Al₂Ga₃Sc (111) (P4̄m2) was studied in r2SCAN, where its specific surface energy equals 0.88 J m⁻².
The neutral Te vacancy in GaSr₂Li₂NaAs₂Te₂ (P2₁/c) (Te-rich conditions) was studied in r2SCAN+rVV10, where its defect formation enthalpy ΔH_f equals 4.42 eV.
Within r2SCAN, Ga₃InGe₂S₂ (010) (Pc) is found to have a specific surface energy of 0.54 J m⁻².
Within r2SCAN, Tl2InCr2NbSe8 (C2/m) is found to have a formation energy per atom of -0.72 eV atom⁻¹.
W₇In₈Se₁₅S₇ (R3) was studied in r2SCANh, where its theoretical direct band gap equals 1.12 eV, its theoretical E_g^SOC equals 1.00 eV, its density equals 6.19 g/cm3 and its energy above the lowest-energy combination of other phases equals 21 meV atom⁻¹.
Ga₇Se₁₀ (I4̄) was studied in r2SCAN+rVV10, where its average volume per atom equals 24.9 Å³/atom.
Tl₃La₅ (P4/ncc) was studied in r2SCAN, where its average volume per atom equals 33.3 Å³/atom.
Within r2SCAN, Cu₁₁IrNi₁₄Co₁₈ (0001) (R3m) (remark: on the second side of (0001), next to Cu) is found to have a DFT-r2SCAN energy of side-by-side CH₄ dissociation products of 0.68 eV.
Within r2SCAN, ZrHfAs (I4/mmm) is found to have a G of 58 GPa and a Young modulus of 153 GPa.
Al₃Li₂CsO₆ (P2₁/m) (nonmagnetic calculation) was studied in r2SCAN, where its formation energy per atom equals -2.76 eV atom⁻¹.
Within r2SCAN, ordered Ni₄Ga₀.₅Al₀.₅ (R3̄m) is found to have an average volume per atom of 10.9 Å³/atom.
YLi₃I₆ (C2) was studied in an estimate of Ce³⁺'s light (r2SCAN+U ΔSCF and a learned potential's force constants, scaled to measurement), where its estimated Ce³⁺ 5d–4f photoluminescence (PL) energy equals 3.07 eV.